{"formula": "VNb3C2P2", "sg": "#156", "xc": "PET-MAD-S 1.6 (machine-learned potential)", "formation enthalpy [eV/atom]": -0.87}